DFT results

r²SCAN+rVV10 gives one triplet O2 molecule in a-Si:H supercell of composition H12Si108 (hydrogen atomic fraction 10%) (deepest energy well in a single cell, centered 2.22 Å from the closest atom of the undisturbed matrix, with a closest contact of 2.35 Å between O and H) (remark: not checked against measurements; a learned potential made the glass; the search can miss sites where the gas takes an electron or reacts; for the intact gas, which may also react with the glass) a solution energy (from the free gas, negative if bound) of -0.04 eV and a zero-point correction to the solution energy of 0.02 eV.

ωB97M-V//ωB97X-D3(BJ) gives gaseous Pt(CO)2(OH2) (name: aquadicarbonylplatinum) (remark: not checked against measurements; a structure keeps a stray imaginary mode) an adiabatic ionization energy of 7.75 eV.

transition-state theory on optB88-vdW//r²SCAN+rVV10 predicts that the reaction Ru(dmpd)2 → C14H21Ru* + H* (by C-H scission; Ru(dmpd)2 = bis(2,4-dimethylpentadienyl)ruthenium) at a full inhibitor layer of aniline (bound by aniline → C6H6N* + ½ H2; 1.9 per nm²) on clean Ru(0001) (1.57 nm² periodic slab, gas held at 10 Pa) (remark: not checked against measurements; with estimated vibrations) has a Arrhenius activation energy of the reaction from the adsorbed state (250 °C) of 0.94 eV, a log10 of the rate constant of the reaction from the adsorbed state in s⁻¹ (250 °C) of 3.3, a log10 of the reverse rate constant in s⁻¹ (250 °C) of 5.0 and a log10 of the reaction probability per collision (250 °C) of -5.4.

PBEsol ΔSCF on r²SCAN+rVV10 geometries gives a Cl atom (bonded to Hf, and to Hf of the surface; one of 2 alike) of intact adsorbed HfCl4 on bare monoclinic HfO2(-111) (coverage 0.76 per nm²) (remark: its lab check passed, but had no case like this; partly dissociated, with a bond stretched by over 18%) a core-level Cl 2p3/2 binding energy (from the vacuum level of the adsorbate-free surface, calibrated to one measured line) of 203.80 eV.

r²SCAN+rVV10 predicts that an inhibitor layer of trimethoxy(phenyl)silane (bound by SiPh(OMe)3 → SiC9H13O3* + ½ H2) on bare Cu(111) (1.48 nm² cell) (remark: this method missed its lab check on layers' densities and losses; the full layer is unfavourable at 200 °C and 100 Pa; this layer may not form) has a saturation coverage (until sites run out or further molecules gain over 0.5 eV less than the first) of 2.0 molecules per nm².

LAK on r²SCAN geometries predicts that an H atom (of a hydroxyl; nearest O at 1.035 and 1.48 Å; its O has Ga at 1.86 Å (which has 5 O), In at 2.17 Å (6 O)) at interstitial H (charge +1; as a hydroxyl; nearest metals Ga at 2.3 Å, Zn at 2.6 Å, In at 2.8 Å, In at 2.9 Å and In at 3.0 Å) in am-InGaZnO4 (remark: such values missed their lab check, which had only other elements; a learned potential made the glass; includes a lasting rearrangement of the glass) has a quadrupole coupling C_Q of ²H of 0.124 MHz and a field-gradient asymmetry η of 0.08.

rev-vdW-DF2//r²SCAN+rVV10 predicts that the etch step (*O)3SiF + HCl(g) + H2O(g) → (*O)2SiClF + *OH + H2O(g) (HCl breaking the Si-O back bond, with H2O as the proton's relay) on amorphous SiO2 with a surface OH density of 4.1 nm⁻² (cleavage of the 1.63 Å bond of the Si initially coordinated by F at 1.58 Å and O at 1.60, 1.61 and 1.63 Å, cell area 1.45 nm²) (remark: not checked against measurements; one patch of a glass that a learned potential made; one site of one small amorphous model; the reference surface relaxed to a lower form; the surface is metastable, as it has a lower form) has a co-adsorption energy of both molecules before reaction (negative if bound) of -0.98 eV, a reaction energy (from the separated reactants to the separated products) of -0.69 eV, a reaction energy (from the separated reactants to the separated products, at the best site found) of -0.74 eV, a reaction energy (from the separated reactants to the adsorbed products, before desorption) of -1.49 eV and a desorption energy of the gaseous product of 0.80 eV.

r²SCAN predicts that the 90° Shockley partial dislocation in C in Fd-3m, cubic (Burgers vector 1/6⟨112⟩, line along ⟨110⟩, glide plane (111), core structure: glide set, with the single-period reconstruction, dipole array with cores 12 Å apart) (remark: this method missed its lab check) has a core energy above that of the lowest structure in r2SCAN of 0.227 eV/Å.

PBE0-D3(BJ)/SMD//B3LYP-D4 predicts that the hydrolytic scission of the Si–N linkage of Si(OSiH3)(NH2)2-NHSiH3, a molecular model of silicon oxynitride, facilitated by H3PO4 in aqueous medium (3 additional explicit water molecules, 1 M etchant, associative mechanism) (remark: this method missed its lab check; probably overstates the barrier, as another protonated group would leave first; ωB97M-V's Si-N barriers are far below those from measured etch rates) has a Gibbs energy barrier at 25 °C (largest rise from the reactants or any minimum reached first, even off the path) of 87.1 kJ/mol and a log10 of the Eyring rate per bond in s⁻¹ (25 °C, 1 mol/L of etchant) of -2.5.

r²SCAN+rVV10//rev-vdW-DF2 gives (CH3)3CNH ligand loss from Ta((CH3)3CNH)(NH)* to give Ta(NH)* and (CH3)3CNH* on the N-terminated ε-TaN(10-11) surface (remark: the same calculation in rev-vdW-DF2 missed its lab check) an activation barrier from the adsorbed reactant of 0.83 eV.

HSE06 ΔSCF on r²SCAN+rVV10 geometries predicts that a surface Al atom (bonded to 4 O, and to O of the adsorbate; 2.4 Å below the adsorbate-free surface's top heavy atom) beside reacted atomic O (turned into HO2 (with OH from the slab, on Al)) on amorphous Al2O3 with 7.2 OH groups/nm² (surface coverage 0.90 nm⁻²) (remark: one small patch, and a learned potential made the glass; the surface is metastable, as it has a lower form; its calibration, in a metal, may not carry over; other products may be lower) has a core-level Al 2p3/2 binding energy (from the vacuum level of the adsorbate-free surface, calibrated to one measured line) of 79.85 eV.

r²SCAN + dilute-defect thermodynamics gives a native lutetium interstitial in lutetium silicide LuSi in Cmcm, orthorhombic (in an interstitial hole (non-split), lowest formation energy among the sites found) (remark: not checked against measurements) an effective (Arrhenius) formation energy at 300 °C (stoichiometric crystal) of 6.78 eV, an effective (Arrhenius) formation energy at 300 °C (0.2 at.% excess Lu) of 4.67 eV and an effective (Arrhenius) formation energy at 300 °C (0.2 at.% excess Si) of 8.23 eV.

r²SCAN+rVV10//rev-vdW-DF2 predicts that NH adsorbed on Mo(321) (remark: the same calculation in rev-vdW-DF2 missed its lab check) has a formation energy (against NH3(g) and H2(g)) of -1.45 eV.

HSE predicts that Al on Si's site next to Ga on Si's site in diamond cubic Si in Fd-3m (charge -1, spin 1/2, about C3v symmetry, nucleus: Al with 3 Si at 2.41 Å and 1 Ga at 2.60 Å, part of the defect, 2.6 Å from the atom with the most spin) (remark: the isotropic part lacks core polarization) has a principal ²⁷Al hyperfine value (smallest in size) of 22.2 MHz, a principal ²⁷Al hyperfine value (middle in size) of 22.2 MHz and a principal ²⁷Al hyperfine value (largest in size) of 115 MHz.

r²SCAN-D4/SMD//B3LYP-D4 predicts that Al–O bond cleavage in the aluminum silicate cluster model [Al(OH)3–OSi(OH)3]⁻ by aqueous HF (3 extra explicit H2O, [etchant] = 1 M, incoming ligand coordinates to the metal first) (remark: this method missed its lab check; in ωB97M-V/SMD it lies below a neighboring minimum, so is no barrier from that side; includes the metal's uptake of water; the metal may hold too few waters; forms with a further bridge, which can be much lower, were left out) has a Gibbs energy of the third transition state relative to the separated reactants (Al-O breaks, 25 °C) of -5.9 kJ/mol.

one-shot HSE06 on r²SCAN+rVV10 orbitals and geometries gives an isolated MgO(210) slab of 5 cation planes built from the B1 (Fm-3m) phase (clean slab) (remark: not checked against measurements) a surface energy (mean of both faces) of 1.85 J/m² and an energy relative to the bulk rock salt (Fm-3m) phase of 903.9 meV per cation.